First-principles data

With LDA + Kubo-Greenwood on PBEsol geometries, we obtain for randomly distributed O interstitials in TiSi (titanium monosilicide) [Pnma] (defect-to-lattice-site ratio 12.0:100, frozen ions, orientationally averaged) (remark: not checked against measurements; may be somewhat high, as the method gives the perfect crystal a resistivity too; the host has few or slow carriers, so it may be off severalfold; a cell changed shape, which a film might not allow) a residual resistivity of 210 μΩ cm and a residual resistivity per defect concentration of 18 μΩ cm per % of sites. With HISS, we obtain for an O vacancy near the interface of Si4O5N2 on Si(001) (0.6 Å into the amorphous Si4O5N2 from interface 1) (remark: one site in one model; shallow levels aren't counted) a stable charge across the gap of Si of 0.00 e. With DFT-r2SCAN, we obtain for InAlP2 (P-4m2) with 6.25% of the P sites occupied by Te (1.4×10²¹ cm⁻³) (ordered alloy supercell, periodic charge-neutral doping, pristine r2SCAN lattice constants) (remark: not checked against measurements; rough, as the carriers share unlike valleys) a mean linear lattice strain if the cell were freed of 0.671 %, a lattice strain along c if the cell were freed of 1.163 %, a lattice strain perpendicular to c if the cell were freed of 0.425 %, a linear lattice strain per dopant density of 4.93 Å³ and a calculated change in the band gap from the dopants' lattice strain alone of 0.010 eV. With RPBE//rev-vdW-DF2, we obtain for the reaction Ir(MeCp)(chd)* + H* → Ir(chd)* + MeCpH* on Ir(100) (MeCpH: 1-methylcyclopentadiene, chd: 1,3-cyclohexadiene) (remark: this method puts whole depositions too far uphill; an adsorbate's ring lies on the surface, and has nearly left its metal) a reaction energy (each species adsorbed separately) of -0.78 eV. Calculations on a P-on-O substitution in rutile tin dioxide [P4_2/mnm] (q = +3, P displaced from the lattice site on relaxation, similar to a vacancy–interstitial complex) with DFT-r2SCAN yield a distance from P to O (the 2 nearest O among the neighbors of P and of its starting site) of 1.64 Å, a stretching force constant between P and O (the 2 nearest O among the neighbors of P and of its starting site) of 19.0 eV/Å², a distance from P to Sn (the nearest Sn among the neighbors of P and of its starting site) of 2.39 Å, a stretching force constant between P and Sn (the nearest Sn among the neighbors of P and of its starting site) of 15.0 eV/Å², a distance from P to Sn (the 2nd to 3rd nearest Sn among the neighbors of P and of its starting site) of 3.10 Å and a stretching force constant between P and Sn (the 2nd to 3rd nearest Sn among the neighbors of P and of its starting site) of 1.6 eV/Å². Calculations on the reaction Al(CH3)2Cl* → Al(CH3)2* + Cl* on Al-terminated γ-TiAl(110) precovered with 8.8 CH3 per nm² (supercell area of 1.37 nm²) with rev-vdW-DF2 (remark: the layer has a lower arrangement that the search missed; the barrier may be too high, as the path starts above the reactants' lowest state; the saddle has no imaginary mode on a rigid slab; the surface itself rearranges; counts from the reactant's rearranged layer; the top may be too high, as its layer is in a higher form than the reactant's; the search may have missed a lower arrangement of the layer; may include a further rebuilding of the surface; the layer is metastable) yield a Al-Cl distance in the transition state (breaking bond) of 2.81 Å, a net Bader charge on the adsorbate in the transition state of -0.74 e and a zero-point correction to the forward barrier of -0.02 eV. With DFT-r2SCAN, we obtain for a Mg–Mg defect pair (Mg_B–Mg_B) in cubic boron nitride (energetically preferred configuration in each charge state) (remark: the pair may not be bound; not checked against measurements) a lowest principal value of the elastic dipole (positive if it expands the crystal) (charge -2, Fermi level at the valence band top) of 44.0 eV, a middle principal value of the elastic dipole (positive if it expands the crystal) (charge -2, Fermi level at the valence band top) of 54.2 eV and a highest principal value of the elastic dipole (positive if it expands the crystal) (charge -2, Fermi level at the valence band top) of 55.9 eV. Calculations on near-interface C_O plus H in an a-Al2O3/a-InGaZn4O7 stack (depth in a-InGaZn4O7 = 1.9 Å, relative to interface 1) with DFT-HSE06 (remark: one site in one model; one charge is only metastable; the glass itself may hold the carrier; the passivant doesn't stay bonded at the defect; includes a wider rearrangement of the stack; an unsure charge correction; this method missed its lab check) yield a transition level above valence band of amorphous InGaZn4O7 (+7/+5) of 3.08 eV. With PBEsol at r²SCAN's lattice, we obtain for Si on La's site in hexagonal La2O3 [P-3m1] (charge -1, Cs symmetry) (remark: the structure may be metastable in r2SCAN) a mean distance from Si to 2 O neighbours (for the defect's Si) of 1.746 Å. Calculations on the reaction N2* → 2 N* on Sc/Si-terminated ScSi(010) (axes c < a < b) with r²SCAN+rVV10//rev-vdW-DF2 (remark: not checked against measurements) yield a reaction energy (each species adsorbed separately) of -1.19 eV. With r²SCAN ΔSCF, we obtain for a Zn atom (neighbours O at 1.88, 1.90 and 1.93 Å; nearest metal Zn at 2.95 Å; 2.45 Å from the defect) at an O vacancy (charge +2; the missing O was bonded to 4 Zn; nearest metals Zn at 1.9 Å, Zn at 2.1 Å, Zn at 2.4 Å, Zn at 2.9 Å and Zn at 2.9 Å) in amorphous oxide of In and Zn in the atomic ratio 1:3 (remark: not checked against measurements; a learned potential made the glass; without the cell's charged background, about 0.2 eV higher per unit of positive charge) a core-level Zn 2p binding-energy shift (relative to its element's mean in the defect-free film) of 0.63 eV. Calculations on O on Se's site next to a vacancy of Se in 2H-WSe2 [P63/mmc] (2H polytype, at the measured lattice, charge -1, Cs but nearly C3v symmetry, local vibrational mode: the 3rd highest of 3) with DFT-r2SCAN yield a share of the mode's kinetic energy (on the defect's O) of 0.95, a share of the mode's kinetic energy (on a W 2.06 Å from the defect's O) of 0.03 and an angle of the motion from the c axis (for the defect's O) of 83 degrees. With DD-r²SCAN, we obtain for interstitial Rh in zinc-blende GaAs [F-43m] (net spin 1 μB at charge 0 and 0 μB at charge -1) a transition level above valence band (0/-1) of 0.96 eV and a transition level below conduction band (0/-1) of 0.39 eV. With DFT (LDA), we obtain for Ruddlesden-Popper Sr5Ti4O13 with Sr-site Ba substitution (x = 1/2 per formula unit) (stress-free, space group C2, the ideal Ruddlesden-Popper cell's axes a ≤ b, single domain at 0 K and fixed strain) (remark: the same calculation in r2SCAN+rVV10 missed its lab check; a very soft mode makes the permittivity uncertain along one axis; functionals disagree over twofold along one direction; functionals disagree on whether it's polar) a lowest principal static permittivity of 45.8, a middle principal static permittivity of 400 and a highest principal static permittivity of 469. Calculations on an ordered monolayer of the carboxylic acid C9H18O2 (R-COOH → RCOO* + ½ H2, R = octyl) on clean Al(111) (3.63 molecules/nm², 1 per cell) with BEEF-vdW on rev-vdW-DF2 geometries (remark: this kind of calculation missed its lab check; such changes were mostly too negative; a thicker slab binds a little more weakly) yield a change in work function on coating of -1.43 eV. With RPBE//rev-vdW-DF2, we obtain for HfH(NH2)Cl on Hf/N-terminated HfN(100) (remark: the same calculation in rev-vdW-DF2 missed its lab check) a formation energy (against Hf(s), HCl(g), NH3(g) and H2(g)) of -3.02 eV.